DFT results

InI3 (P-3), temperature: 150 by Boltzmann equation in r2SCAN → isotropic average of the lattice thermal conductivity tensor at 150 K (Boltzmann transport, r2SCAN meta-GGA) 0.69 W/mK, lattice thermal conductivity along the least conductive direction at 150 K (BTE, r2SCAN) 0.68 W/mK, ratio of maximum to minimum directional lattice thermal conductivity at 150 K from the Boltzmann transport equation with the r2SCAN functional 1.05, ⟨Γ/ω⟩ (phonon BTE, r2SCAN, 150 K) 2.55 %, off-diagonal fraction κ_OD/κ_L at 150 K (BTE, r2SCAN) 25.74 %